Calculated properties

compound, case, theory, remark, result
the aqueous reaction NH2OH + GeH4 → GeH3(ONH2) + H2, "undissociated molecules at 1 mol/L in pure water, no explicit solvent", ωB97M-V/C-PCM//B3LYP-D4, checked against only a few measurements, G(products) − G(reactants) at 25 °C 8.1 kJ mol⁻¹
amorphous In-Ga-O with In:Ga = 1:5, "O atom (bonded to 3 Ga; 3.62 Å from the defect) at interstitial H (charge -1; as H on metal; nearest metals Ga at 1.6 Å, Ga at 2.3 Å, Ga at 2.4 Å, Ga at 2.9 Å and In at 3.2 Å)", r2SCAN, such values missed their lab check; a learned potential made the glass; usually not the lowest form at this charge, C_Q (e²qQ/h) of ¹⁷O 4.99 MHz; electric field gradient asymmetry parameter 0.64
bare W(110), "ordered monolayer of the thiol C6HF5S (R-SH → RS* + ½ H2, R = pentafluorophenyl)", BEEF-vdW on rev-vdW-DF2 geometries, "this kind of calculation missed its lab check; at one density or more, a packing with broken molecules is lower, so the layer may not last", "molecular areal density of lowest energy per molecule (candidates 2.83, 3.54 and 4.04) 3.54 molecules/nm²"
RuCp2 adsorbed on bare amorphous Al2O3, associative (non-dissociative) adsorption at 0.90 nm⁻², r2SCAN+rVV10 in VASP, "not checked against measurements; one small patch, and a learned potential made the glass; a bond of the surface opens", adsorption energy (negative if bound) -1.20 eV